Simulation summary

When Ag5Br4Cl2 (C2/m) is calculated with r2SCAN+rVV10, the ρλ product along the least favorable axis is 171 ×10⁻¹⁶ Ω m².
When NbHfN (P3m1) is calculated with r2SCAN, the ρλ product along the least favorable axis is 33.2 ×10⁻¹⁶ Ω m².
When MgCr6P4 (P-6m2) is calculated with r2SCAN, the ρλ product along the least favorable axis is 61.8 ×10⁻¹⁶ Ω m².
When Pd3BaAsP (Cmcm) is calculated with r2SCAN, the ρλ product along the least favorable axis is 42.5 ×10⁻¹⁶ Ω m².
When Pd6FeY (P4/mmm) is calculated with r2SCAN, the ρλ product along the least favorable axis is 18.1 ×10⁻¹⁶ Ω m² and the spin polarization P of the electric current is 28 %.
We ran r2SCAN on Sn6Rh4Ba (I-42m) and found that its ρλ product along the least favorable axis is 63.9 ×10⁻¹⁶ Ω m².
We ran r2SCAN on W2Ti (I4/mmm) and found that its ρλ product along the least favorable axis is 13.7 ×10⁻¹⁶ Ω m².
When YbZn2P2O8 (P-1) is calculated with r2SCAN, the ρλ product along the least favorable axis is 140 ×10⁻¹⁶ Ω m² and the spin polarization P of the electric current is 30 %.
When Ga4Ru5Ta (P4/mmm) is calculated with r2SCAN, the ρλ product along the least favorable axis is 32.5 ×10⁻¹⁶ Ω m² and the spin polarization P of the electric current is 0.0 %.
We ran r2SCAN on Rh4Hf2MgLi (R-3m) and found that its ρλ product along the least favorable axis is 14.7 ×10⁻¹⁶ Ω m².
We ran r2SCAN on Al4CuRh5 (P4/mmm) and found that its ρλ product along the least favorable axis is 33.2 ×10⁻¹⁶ Ω m².
We ran r2SCAN on Zr2MgSc3 (P4/mmm) and found that its ρλ product along the least favorable axis is 31.9 ×10⁻¹⁶ Ω m².